Simulation summary

* Zn4Ga2Al (space group No. 166): r2SCAN nearest neighbours (Zn–Ga) 2.60 Å, nearest neighbours (Zn–Zn) 2.70 Å, nearest neighbours (Zn–Al) 2.76 Å
* Mn2FeAs2 (space group Ibam): r2SCAN nearest neighbours (Fe–As) 2.46 Å, nearest neighbours (Mn–As) 2.60 Å
* K3Ac2BiSe6 (space group C2/m): r2SCAN+rVV10 nearest neighbours (Bi–Se) 2.99 Å, nearest neighbours (Ac–Se) 3.10 Å, nearest neighbours (K–Se) 3.30 Å
* Sc2HfFe (space group No. 62): r2SCAN nearest neighbours (Hf–Fe) 2.44 Å, nearest neighbours (Sc–Fe) 2.64 Å
* AcAgHg2F8 (space group No. 119): r2SCAN nearest neighbours (Hg–F) 2.42 Å, nearest neighbours (Ac–F) 2.50 Å, nearest neighbours (Ag–F) 2.55 Å
* CaLaAg3 (space group No. 63): r2SCAN nearest neighbours (Ag–Ag) 2.73 Å, nearest neighbours (Ca–Ag) 3.09 Å, nearest neighbours (La–Ag) 3.34 Å
* TiNbZn2 (space group No. 123): r2SCAN nearest neighbours (Nb–Zn) 2.79 Å, nearest neighbours (Ti–Zn) 2.79 Å
* NiVO3 (space group No. 2): r2SCAN+U nearest neighbours (V–O) 1.78 Å, nearest neighbours (Ni–O) 2.01 Å
* CuNiGaF6 (space group P-31c): r2SCAN+U nearest neighbours (Ga–F) 1.90 Å, nearest neighbours (Ni–F) 2.01 Å, nearest neighbours (Cu–F) 2.24 Å
* Zr6PdGa (space group No. 200): r2SCAN nearest neighbours (Zr–Zr) 2.72 Å, nearest neighbours (Zr–Pd) 3.06 Å, nearest neighbours (Zr–Ga) 3.07 Å
* FrSr(BH4)3 (space group P21212): r2SCAN nearest neighbours (B–H) 1.21 Å, nearest neighbours (Sr–H) 2.51 Å, nearest neighbours (Fr–H) 3.08 Å
* La6AsP2Te3 (space group No. 12): r2SCAN+rVV10 nearest neighbours (La–P) 2.97 Å, nearest neighbours (La–As) 3.04 Å, nearest neighbours (La–Te) 3.25 Å